DFT results

rhombohedral CaPdAgZn (R3m) | r²SCAN | 3d-projected local density of states at the Fermi level per eV per calcium atom: 0.37 | 4d-projected local density of states at the Fermi level per eV per palladium atom: 0.14 | 4d-projected local density of states at the Fermi level per eV per silver atom: 0.031 | 3d-projected local density of states at the Fermi level per eV per zinc atom: 0.008
triclinic C₁₅H₁₈N₂ (P1̄) | r²SCAN+rVV10 | B/G ratio: 2.20 | longitudinal sound velocity v_L: 3.83 km s⁻¹ | shear-wave speed c_s: 2.04 km s⁻¹ | Debye sound velocity v_D: 2.27 km s⁻¹ | Debye temperature: 331 K | theoretical minimum κ_L: 1.0 W m⁻¹ K⁻¹
hexagonal YRh₂Si (P6₃/mmc) | r²SCAN | reflectivity (450 nm): 55 % | reflectivity (550 nm): 59 % | reflectivity (633 nm): 61 % | reflectivity (650 nm): 61 %
tetragonal TiNiAl₂ (P4/mmm) | r²SCAN | Fermi-level density of states: 0.44 per eV per atom
monoclinic K₃BaCu₇S₆ (C2/m) | r²SCAN | nearest-neighbour Cu–S distance: 2.16 Å | nearest-neighbour K–S distance: 3.09 Å | nearest-neighbour Ba–S distance: 3.20 Å
triclinic Ca₂ZrMoO₆ (P1̄) | r²SCAN+U | B_0: 172 GPa
rhombohedral Cs₆OBr₄ (R3̄c) | r²SCAN+rVV10 shifted to the HSE06 gap | absorption threshold for vertical transitions at α = 1 μm⁻¹: 3.54 eV | calculated onset energy in excess of the band gap E_g: 0.39 eV | absorption threshold for vertical transitions at α = 10 μm⁻¹: 4.33 eV | direct absorption coefficient at 589 nm: 0.00 per μm | η_max of an ideal 0.5 μm thick solar cell (direct transitions only): 1.7 %
orthorhombic Y₄Pt₃Zn (Pmm2) | r²SCAN | electric field gradient V_zz at Zn: 5.07 ×10²¹ V/m² | asymmetry parameter of the electric field gradient at Zn: 0.47 | magnitude of e²qQ/h at the Zn site: 15.0 MHz | Zn NQR frequency ν_NQR (highest line): 4.32 MHz
tetragonal Ba₂PdGa₃Sn₄ (P4̄m2) | r²SCAN | formation enthalpy: -0.50 eV/atom
trigonal Cs₃AcTa₂O₈ (P3̄m1) | r²SCAN shifted to the HSE06 gap | refractive index extrapolated to infinite wavelength: 1.76 | high-frequency dielectric constant: 3.10 | refractive index at 589 nm: 1.78 | long-wavelength refractive-index anisotropy: 0.036 | birefringence (λ = 589 nm): 0.038 | Abbe no.: 45
triclinic Pd₂OF₂ (P1) | r²SCAN | average volume of palladium atoms by Bader partitioning: 15.7 Å3 | average volume of oxygen atoms by Bader partitioning: 10.8 Å3 | average volume of fluorine atoms by Bader partitioning: 12.8 Å3
trigonal CsCdInCl₆ (P312) | r²SCAN+rVV10 | electron occupation of the 5p subshell per indium atom: 1.4 | electron occupation of the 3p subshell per chlorine atom: 5.6 | normalized first moment of the occupied Cl 3p projected density of states about the VBM: -1.12 eV
trigonal Hf(SeO₄)₂ (P3̄m1) | r²SCAN+rVV10 | electron occupation of the 5d subshell per hafnium atom: 1.7 | normalized first moment of the occupied Hf 5d projected density of states about the VBM: -3.88 eV | electron occupation of the 4p subshell per selenium atom: 1.4 | normalized first moment of the occupied Se 4p projected density of states about the VBM: -5.45 eV | electron occupation of the 2p subshell per oxygen atom: 4.9 | normalized first moment of the occupied O 2p projected density of states about the VBM: -2.20 eV
monoclinic Na₂Li₂PtO₄ (C2/m) | r²SCAN | formation enthalpy: -1.49 eV/atom
trigonal Ba₃Fe₂ScO₉ (P3̄m1) | r²SCAN+U | electron occupation of the 5p subshell per barium atom: 5.9 | centroid of the occupied Ba 5p PDOS (E_F = 0): -9.94 eV | electron occupation of the 3d subshell per iron atom: 5.6 | centroid of the occupied Fe 3d PDOS (E_F = 0): -5.59 eV | electron occupation of the 3d subshell per scandium atom: 1.3 | centroid of the occupied Sc 3d PDOS (E_F = 0): -2.59 eV
rhombohedral Na₃Ac₃US₈ (R3̄m) | r²SCAN+rVV10 | magnetisation μ_0M: 0.056 T
Cs3MnO3 (P-1) | r²SCAN | m_e* at 35° from the (010) plane normal: 1.7 m_e | conduction-band effective mass at 29° from the c axis: 4.1 m_e | m_e* at 45° from b: 6.2 m_e
BaAu10Al2 (Fmmm) | r²SCAN | nearest-neighbour Au–Al distance: 2.66 Å | shortest Au–Au bond length: 2.75 Å | nearest-neighbour Ba–Au distance: 3.27 Å
Sr2PdCu4Si3 (P-4m2) | r²SCAN | formation enthalpy: -0.33 eV/atom
Tl5I4Br (Immm) | r²SCAN+rVV10 | electron occupation of the 6s subshell per thallium atom: 2.0 | normalized first moment of the occupied Tl 6s projected density of states about the VBM: -4.22 eV | electron occupation of the 6p subshell per thallium atom: 0.9 | electron occupation of the 5p subshell per iodine atom: 5.2 | normalized first moment of the occupied I 5p projected density of states about the VBM: -1.74 eV | electron occupation of the 4p subshell per bromine atom: 5.4
BaGd2Si2S8 (Cc) | r²SCAN | average partial charge on barium by Bader partitioning: 1.54 e | average partial charge on gadolinium by Bader partitioning: 2.00 e | average partial charge on silicon by Bader partitioning: 2.71 e | average partial charge on sulfur by Bader partitioning: -1.37 e
NaCdIn2 (Cmcm) | r²SCAN | CIELAB lightness L*: 86 | a*: 0.00 | b* value: -1 | CIELAB chroma: 1
NbRuPtCu (Pmmm) | r²SCAN | reflectivity (450 nm): 64 % | reflectivity (550 nm): 64 % | reflectivity (633 nm): 64 % | reflectivity (650 nm): 64 %
monoclinic MnScF₇ (P2₁) | r²SCAN+U | net magnetic moment μ: 0.00 μB per atom
tetragonal SrAu₂Sn₂ (I4/mmm) | r²SCAN | formation enthalpy: -0.54 eV/atom
LiMnNiGe (F-43m) | r²SCAN | abs. cross section per particle volume (small sphere in water, 400–700 nm): 12 μm²/μm³ | abs. cross section per particle volume (small sphere in water, 700–1350 nm): 11 μm²/μm³
Sr2CoGa3 (P63/mmc) | r²SCAN | average partial charge on strontium by Bader partitioning: 1.26 e | average partial charge on cobalt by Bader partitioning: -0.46 e | average partial charge on gallium by Bader partitioning: -0.68 e
orthorhombic SrSbO₂Te (Cmcm), antimony-121 Mössbauer spectra | r²SCAN | Sb Mössbauer isomer shift with respect to InSb: -3.48 mm/s | e²qQ for Sb: 12.25 mm/s | electric field gradient V_zz at Sb: -27.9 ×10²¹ V/m² | asymmetry parameter of the electric field gradient at Sb: 0.22
monoclinic Cs₃Tl₂PuO₆ (C2/m) | r²SCAN+U | average partial charge on cesium by Bader partitioning: 0.83 e | average partial charge on thallium by Bader partitioning: 0.69 e | average partial charge on plutonium by Bader partitioning: 2.70 e | average partial charge on oxygen by Bader partitioning: -1.09 e
hexagonal ordered Ta₁.₅Nb₀.₅S₃ (P6₃22) | r²SCAN | electron occupation of the 5d subshell per tantalum atom: 4.0 | electron occupation of the 4d subshell per niobium atom: 4.1 | normalized first moment of the occupied Nb 4d projected density of states about the VBM: -3.34 eV | electron occupation of the 3p subshell per sulfur atom: 4.4 | normalized first moment of the occupied S 3p projected density of states about the VBM: -5.00 eV
SrIn4 (C2/m) | r²SCAN | Re(ε) at 633 nm: -5.2 | imaginary part of the dielectric function at 633 nm: 26
monoclinic CaPtInGa (C2/m) | r²SCAN | imaginary dielectric function ε_2 (interband only) at 3 eV: 12 | imaginary dielectric function ε_2 (interband only) at 5 eV: 5.1